Calculated properties

Within PBEsol, a (010)-oriented surface of Ta$_2$HfC$_2$ (Immm) (4.3 Å thick film) is found to have a work function of 3.80 eV. Within MS-B86bl, the (010) surface of MgCdTe2 (C2/m) (6.3 Å film) is found to have a work function of 4.54 eV. Within r2SCAN+rVV10, a (110)-oriented surface of PdCoTi$_2$ (P4/mmm) (9.9 Å thick film) (remark: doubtful) is found to have a work function of 4.09 eV. Within LDA, the (311) surface of Mg3Ga (Pm-3m) (11.7 Å film) is found to have a work function of 3.39 eV. Within PBEsol, a (100)-oriented surface of TiB (Cmcm) (8.1 Å thick film) is found to have a work function of 3.86 eV. A (11$\bar{2}$0)-oriented surface of Cu$_2$Pt (P$\bar{3}$m1) (4.0 Å thick film) was studied in EV93, where its work function equals 4.22 eV. A (001)-oriented surface of IrBaAs$_2$ (Cmcm) (4.5 Å thick film) was studied in PBEsol, where its work function equals 2.95 eV. A (001)-oriented surface of CuAu$_2$ (I4/mmm) (17.2 Å thick film) was studied in PBEsol, where its work function equals 5.07 eV. The (100) surface of MoCo3 (Pmmn) (8.0 Å film) was studied in optPBE-vdW, where its work function equals 5.15 eV. Within vdW-DF3-opt1, the (001) surface of Sc2NiAl4Ge2 (I4/mmm) (9.3 Å film) is found to have a work function of 3.47 eV. A (100)-oriented surface of GaPt$_3$Fe (C2/c) (4.4 Å thick film) was studied in HISS, where its work function equals 5.07 eV. Within HSE06, the (11-20) surface of CoCuSn2 (P-6m2) (6.0 Å film) (remark: doubtful) is found to have a work function of 4.15 eV.